Simulation summary

zinc adatom on zinc-precovered iridium (111) (15.5 × 10¹⁴ preadsorbed atoms/cm²) (1.03 nm² cell) was studied in r2SCAN+rVV10//rev-vdW-DF2 (remark: the same calculation in rev-vdW-DF2 missed its lab check on clean surfaces), where its E_ads (negative if bound) equals -0.77 eV and its coverage-induced change in adsorption energy from the clean surface (positive if weaker) equals 1.48 eV.
Within r2SCAN, the O-S pair, with O interstitial and S substituting off-center for Al, in Al [Fm-3m] (108-site supercell, 2.79 Å apart, sharing no host neighbours, O beside 3 Al, S beside 3 Al) (remark: not checked against measurements; may include binding to the vacancy beside S) is found to have an E_bind (> 0 attractive, < 0 repulsive) of 0.139 eV.
The reaction aniline → C6H6N* + H* (by C-H scission) on clean (0001) surface of cobalt (0.84 nm² cell) was studied in r2SCAN+rVV10, where its d_TS(C–H) of the bond cleaved in the reaction equals 1.77 Å and its lower limit of the transition-state imaginary frequency equals 885 cm^-1.
ZrO₂:Y (Pca2₁, 6.25% cation-site substitution, 1.56% of O sites vacant for charge balance) ((001) film at +3% biaxial strain, one quasi-random Zr30Y2O63 cell) was studied in r2SCAN+rVV10, where its mean Born dynamical charge of Y equals 3.96 e, its mean Born dynamical charge of Zr equals 5.33 e and its mean Born dynamical charge of O equals -2.67 e.
Within PBE0-D3(BJ), the gas-phase reaction SiH3(nPr) → SiH3 + nPr is found to have an enthalpy of bond dissociation at 298 K of 340.7 kJ/mol and a ΔrS(298 K, 1 bar) of 176 J/(mol K).
Within HISS, Re_Si in α-quartz SiO₂ [P3₂21] (net spin 1 μB at charge 0 and 2 μB at charge -1, in a metastable form at charge -1) (remark: this method missed its lab check) is found to have an acceptor ionization energy (−1/0) of 6.47 eV and an E_CBM - E(−1/0) of 2.50 eV.
Within ωB97M-V/SMD//B3LYP-D4 with 12 explicit outer waters, the aqueous half-reaction [TeO2(OH)4]²⁻ + 2 H⁺ + 2 e⁻ ⇌ [TeO2(OH)2]²⁻ + 2 H2O (remark: the method's mean absolute error on like measurements is 0.19 V) is found to have a standard potential E° vs. SHE of 0.89 V.
Within r2SCAN, the Lu adatom on Al/Lu-terminated C15 Al2Lu(110) (ideal cut, lowest-energy termination) (remark: this method missed its lab check on pure metals' adatoms; its lowest form is Lu on Al's site plus Al adatom; uses lower magnetic states in which it wasn't relaxed; a lower electronic state may exist; this ideal face wouldn't be stable in equilibrium) is found to have an E_m (∥ [-110]) of 1.82 eV, an activation energy for diffusion along [-110] (formation + migration), stoichiometric crystal at 300 °C of 2.29 eV and an energy barrier for migration parallel to [-110] from the lowest metastable minimum on the path of 1.50 eV.
Within transition-state theory with Eckart tunneling on PW6B95-D3(BJ)//ωB97X-D3(BJ), the gas-phase reaction SiCl(CH₃)₃ + SiH₃N(CH₃)₂ → Si(CH₃)₃(N(CH₃)₂) + SiH₃Cl (remark: not checked against measurements) is found to have a log10 of the bimolecular rate constant in cm³/(molecule·s) at 100 °C (high-pressure limit) of -32.4, a log10 of the bimolecular rate constant in cm³/(molecule·s) at 200 °C (high-pressure limit) of -29.1, a log10 of the bimolecular rate constant in cm³/(molecule·s) at 300 °C (high-pressure limit) of -26.9 and a log10 of the bimolecular rate constant in cm³/(molecule·s) at 400 °C (high-pressure limit) of -25.3.
rock-salt GaN co-doped with 16.7 at.% Zn and 16.7 at.% Si (cation basis) (stress-free, one quasi-random Ga32Zn8Si8N48 cell) was studied in LDA (remark: not checked against measurements), where its unit-cell parameter a equals 4.157 Å.
Within r2SCAN, an O atom (bonded to 1 In, 2 Ga and 1 Zn at 1.88 to 2.28 Å) in amorphous oxide with a metal composition of In:Ga:Zn = 2:1:1 (defect-free, quenched sample 3) (remark: such values missed their lab check; a learned potential made the glass) is found to have a ¹⁷O C_Q of 2.79 MHz and a quadrupole asymmetry parameter η of 0.42.
The reaction Hf(OtBu)4 → Hf(OtBu)3* + OtBu* (Hf(OtBu)4 = tetrakis(tert-butoxo)hafnium) at a full inhibitor layer of ethanol (bound by EtOH → C2H5O* + ½ H2; 6.7 per nm²), less one molecule per cell, on clean (110) surface of tungsten (1.48 nm² cell) was studied in r2SCAN+rVV10 (remark: not checked against measurements; a higher saddle may lie on the way; an inhibitor lifts off the surface, over an unknown barrier; from a constrained structure, not a true saddle; includes a rearrangement of the surface; the inhibitors move aside, over an unknown barrier; the reference layer relaxed to a lower form), where its apparent barrier (transition state vs. separated reactants) equals 1.18 eV, its activation barrier from the adsorbed state equals 2.11 eV and its transition-state destabilization by the inhibitor (positive if raised), inhibited minus uninhibited surface at their respective best sites equals 4.08 eV.